Simulation summary

[DFT (r2SCAN)] Ti₆N₇ in No. 164: ΔEf = -1.7 eV/atom
[r²SCAN+D4] (001)-oriented ZrAs₃ surface in No. 11 (remark: perhaps lowered by a distortion): surface formation energy = 0.3 J/m²
[DFT (r2SCAN)] Ni₃Ta₇O₂₀ in No. 12: bulk elastic modulus = 204 GPa
[DFT (r2SCAN)] Ta₂SiB₃ in No. 63: ρ = 11.31 g/cm³, energy relative to the most stable decomposition products = 63 meV/atom, energy of cohesion = 7.14 eV/atom, DOS(EF) = 0.30 per eV per atom
[r²SCAN+rVV10] PdAlGeIrTe₂ in No. 14: magnetization M = 0.0 μ_B/atom
[DFT (r2SCAN)] Y₅Si₃C in No. 193: computed band gap Eg = 0.0 eV
[r²SCAN+rVV10] CsThCuPo₃ in No. 11 (remark: with spin-orbit coupling): energy relative to the most stable decomposition products = 61 meV/atom
[DFT (r2SCAN)] CsY₄SnSe₄ in No. 166: shear modulus = 30 GPa, E = 76 GPa
[DFT (r2SCAN)] Hf₅O₉S in No. 14: bulk elastic modulus = 201 GPa
[r²SCAN+rVV10] CuBe2AlTe4 in I-4: magnetization M = 0.0 μ_B/atom
[DFT (r2SCAN)] (0001)-oriented Rh₃CuGa₆ surface in No. 156: surface formation energy = 1.2 J/m²
[DFT (r2SCAN)] Ti3Ir2C2 in R-3m, (0001) surface: vacuum work function = 4.6 eV
[r²SCAN+rVV10] SbSe2 in P-3m1: atomic volume = 27 Å³ per atom
[DFT (r2SCAN)] K₂ZnZrSe₃S in No. 6: r2SCAN-calculated ε_inf = 6.01
[DFT (r2SCAN)] Ti₄Mn₃Fe₃Ni₂ in No. 187: maximum on-site magnetic moment = 3.03 μB, magnetization = 0.88 T, modulus of the electron spin polarization P(EF) = 38 %
[r²SCAN+rVV10] CaMgS₂ in No. 227: magnetization M = 0.0 μ_B/atom